DFT results

When TiGe (No. 194) is calculated with LDA, the volume is 16.5 Å³ per atom.
We ran evGW0@r²SCAN on Cd2YSbO6 (No. 146) (fixed YCd2BiO6 cell) and found that its calculated band gap is 3.49 eV.